{"compound": "GaTaSc", "space_group": "P4/nmm", "system": "(100) surface, 9.7 Å film", "method": "rev-vdW-DF2", "remark": "doubtful: it includes the strain energy of another functional's geometry", "surface energy σ [J m⁻²]": 2.1}